Simulation summary

Within scalar-relativistic LDA, an isolated neutral Ca–Mo atom pair (lowest electronic state found, relative to the separated-atom limit) (remark: not checked against measurements) is found to have an interaction energy (2 Å apart) of 0.156 eV, an interaction energy (2.2 Å apart) of -0.490 eV, an interaction energy (2.4 Å apart) of -0.769 eV, an interaction energy (2.6 Å apart) of -0.781 eV and an interaction energy (2.8 Å apart) of -1.030 eV.